Computed values

Q: What does DFT (r2SCAN) give for Rb2TcOF4 [P4/mmm]?
A: The crystallographic density Dx is 3.95 g/cm^3 and the cohesive energy is 4.38 eV per atom.

Q: What does DFT (r2SCAN) give for hexagonal VNi3 intermetallic [P63/mmc]?
A: The E_f is -0.18 eV per atom.

Q: What does DFT (PBE) give for cubic ScRh2Sn intermetallic [Fm-3m]?
A: The E_f is -0.85 eV per atom.

Task: estimate the r2SCANh result for cubic LiMgP7 (lithium magnesium phosphide) [P213].
Answer: magnetic moment per atom 0.00 μB/atom

Task: estimate the DFT (r2SCAN) result for cubic Ba2YRuO6 (barium yttrium ruthenium oxide) [Fm-3m].
Answer: net magnetization 0.00 T and lowest energy among non-FM spin configurations, referenced to FM -48.1 meV per magnetic atom

Q: What does PBE0 give for trigonal Pb2ZnF6 (lead zinc fluoride) [P-3m1]?
A: The magnetic moment per atom is 0.00 μB/atom.

Q: What does hybrid DFT (HSE06) give for hexagonal Be2BCN [P63/mmc]?
A: The calculated band gap Eg is 2.20 eV.

Task: estimate the DFT (r2SCAN) result for tetragonal Sc2Pt2Sn intermetallic [P4/mbm].
Answer: magnetic moment per atom 0.00 μB/atom

Task: estimate the DFT (r2SCAN) result for orthorhombic Mn4Co3Al intermetallic [Amm2].
Answer: mean atomic volume 12.2 Å3/atom

Task: estimate the DFT (r2SCAN) result for hexagonal Ca3Mn3SnGe2 (calcium manganese tin germanide) [P-62m].
Answer: largest site-resolved magnetic moment 4.21 Bohr magnetons, net magnetization 0.29 T, magnitude of the spin polarization at the Fermi level 7 % and lowest energy among non-FM spin configurations, referenced to FM -124.8 meV per magnetic atom

Q: What does DFT (r2SCAN) give for hexagonal Mn3Ir3Ge2B [P-62m]?
A: The E_f is -0.22 eV per atom.

Q: What does r2SCAN+rVV10 give for hexagonal CsZn4SbO7 [P63mc]?
A: The E_f is -1.73 eV per atom.

Task: estimate the DFT (r2SCAN) result for antiperovskite Sr3SbN [Pm-3m].
Answer: energy released on O2 uptake 9.21 eV per molecule and first-step O2 uptake by mass 4.0 %

Task: estimate the DFT (r2SCAN) result for monoclinic CaAlSi (calcium aluminum silicide) [C2/m].
Answer: magnetic moment per atom 0.00 μB/atom

Q: What does hybrid DFT (HSE06) give for monoclinic Tl2HgO2 (thallium mercury oxide) [C2/m]?
A: The calculated band gap Eg is 1.75 eV.

Task: estimate the DFT (r2SCAN) result for orthorhombic TiNiAl2 intermetallic [Cmcm].
Answer: E_f -0.55 eV per atom